With MACE-MPA-0+D3(BJ) (machine-learned potential), we obtain for ScAlN2 in P4/mmm (under 2 GPa) a cell volume per atom of 9.9 Å³ per atom.
With r2SCAN+rVV10, we obtain for Mg3SSe2 in Immm (-1% biaxial strain in the (001) plane) a cell volume per atom of 19.0 Å³ per atom.
With PET-MAD-S 1.6+D3(BJ) (machine-learned potential), we obtain for Rb2AgAuS2 in P-6m2 a cell volume per atom of 26.2 Å³ per atom.
With DFT (LDA), we obtain for TiTaNb2Ge2 in P4mm a cell volume per atom of 16.4 Å³ per atom.
Calculations on MgCuAl in Imma (at 20 GPa) with PET-OMAD-S (machine-learned potential) yield a cell volume per atom of 13.1 Å³ per atom.
With DFT-PBEsol, we obtain for K2PtSe2 in Immm a cell volume per atom of 26.4 Å³ per atom.
Calculations on CaLiZrIn in F-43m with HSE12s+SOC yield a cell volume per atom of 24.0 Å³ per atom.
With DFT-PBEsol, we obtain for Y2Se3 in C2/m a cell volume per atom of 27.7 Å³ per atom.
With vdW-DF3-opt2, we obtain for TaRu2 in P-6m2 a cell volume per atom of 15.0 Å³ per atom.
Calculations on HfSnO4 in Cmmm with sX-LDA yield a cell volume per atom of 11.7 Å³ per atom.
With PET-OMAD-S (machine-learned potential), we obtain for Pb4CdS5 in R-3m a cell volume per atom of 24.4 Å³ per atom.
With optB88-vdW, we obtain for W2STe3 in Cm a cell volume per atom of 24.7 Å³ per atom.